Computed values

Within PBEsol ΔSCF on HSE06 geometries, an O atom (bonded to 1 Si at 1.65 Å and 2 Hf at 2.09 to 2.58 Å; 3.5 Å from the defect's centre; 0.9 Å into the amorphous SiO2 from the interface) at interstitial H (charge +1; 2.0 Å into the amorphous SiO2 from the interface) in a stack of bilayer of a-Hf<sub>0.5</sub>Zr<sub>0.5</sub>O<sub>2</sub> on top of a-SiO<sub>2</sub> (remark: atoms' shifts narrowly missed their lab check; one small model of the interface) is found to have a final-state (screening) part of the O 1s shift (relative to the same atom without the defect) of 0.00 eV. A surface O atom (bonded to Zn, and to Si of the adsorbate; accepting an H bond from O; 0.7 Å above the adsorbate-free surface's top heavy atom) beside reacted SiHMe3 (split into C3H9Si (on O) and H (on Zn)) on hydroxylated wurtzite ZnO(0001), with 5.6 bridging OH per nm² (coverage 0.92 per nm²) was studied in r²SCAN ΔSCF on r²SCAN+rVV10 geometries (remark: its lab check passed, but had no case like this; the slab has an unscreened polarization field; other products may be lower), where its final-state (screening) part of the O 1s shift (relative to the substrate's own line) equals 0.79 eV.